[r2SCAN] amorphous oxide with a metal composition of In:Ga:Zn = 5:1:3, Zn atom (bonded to 5 O; 3.49 Å from the defect) at interstitial H (charge +1; as a hydroxyl; nearest metals Zn at 2.3 Å, In at 2.6 Å, In at 2.7 Å, In at 2.8 Å and In at 2.9 Å) (remark: such values missed their lab check; a learned potential made the glass): quadrupole coupling C_Q of ⁶⁷Zn = -10.6 MHz, field-gradient asymmetry η = 0.74